According to HSE06 with spin-orbit coupling, cubic AuCa₂Sb (space group No. 225) has a band gap with spin-orbit coupling in HSE06 of 0.07 eV, a spin splitting at the valence edge in HSE06 of 0.000 meV, a Rashba coefficient of the valence edge in HSE06 of 0.00 eV Å, a spin splitting at the conduction edge in HSE06 of 0.000 meV, a Rashba coefficient of the conduction edge in HSE06 of 0.00 eV Å and a valley splitting of the valence edge in HSE06 of 0.000 meV.
At the HSE06 with spin-orbit coupling level, tetragonal MgS₂Zn (space group No. 122) shows a band gap with spin-orbit coupling in HSE06 of 3.91 eV, a split-off energy of the valence edge in HSE06 of 0.083 eV, a spin splitting at the valence edge in HSE06 of 0.000 meV, a Rashba coefficient of the valence edge in HSE06 of 0.02 eV Å, a spin splitting at the conduction edge in HSE06 of 0.000 meV and a Rashba coefficient of the conduction edge in HSE06 of 0.00 eV Å.
According to HSE06 with spin-orbit coupling, Li2ZnSiSe4 (space group Pc) has a band gap with spin-orbit coupling in HSE06 of 3.68 eV, a spin splitting at the valence edge in HSE06 of 1 meV, a Rashba coefficient of the valence edge in HSE06 of 0.10 eV Å, a share of the valence edge's spins on one axis in HSE06 of 100 %, an overall share of the valence edge's spins on one axis in HSE06 of 100 % and a spin splitting at the conduction edge in HSE06 of 10 meV.
According to HSE06 with spin-orbit coupling, AgBiSBr2 (space group Cmcm) has a band gap with spin-orbit coupling in HSE06 of 1.00 eV, a spin splitting at the valence edge in HSE06 of 0.000 meV, a Rashba coefficient of the valence edge in HSE06 of 0.00 eV Å, a spin splitting at the conduction edge in HSE06 of 0.000 meV, a Rashba coefficient of the conduction edge in HSE06 of 0.00 eV Å and a valley splitting of the valence edge in HSE06 of 0.000 meV.
According to HSE06 with spin-orbit coupling, hexagonal Ca₂IN (space group No. 194) has a band gap with spin-orbit coupling in HSE06 of 3.22 eV, a spin splitting at the valence edge in HSE06 of 0.000 meV, a Rashba coefficient of the valence edge in HSE06 of 0.00 eV Å, a spin splitting at the conduction edge in HSE06 of 0.000 meV, a Rashba coefficient of the conduction edge in HSE06 of 0.00 eV Å and a valley splitting of the valence edge in HSE06 of 0.000 meV.